Calculations on the recoil ejection of Cl from the surface of monolayer of MoS2, then modified (added Cl: 2.9 per nm²) (kick along the outward normal to the Cl atom, which has 2 Cl-Mo bonds to the surface and lies 4.29 Å below the highest atom, 1.40 nm² cell at 0 K, one trajectory after a recoil of 4.789 eV) with r2SCAN molecular dynamics yield a kinetic energy of the Cl along the normal (at 10.26 fs) of 4.10 eV, a kinetic energy of the Cl along the normal (at 22.49 fs) of 2.87 eV, a kinetic energy of the Cl along the normal (at 37.43 fs) of 1.76 eV, a kinetic energy of the Cl along the normal (at 55.65 fs) of 1.18 eV, a kinetic energy of the Cl along the normal (at 76.33 fs) of 0.91 eV and a kinetic energy of the Cl along the normal (at 99.82 fs) of 0.69 eV.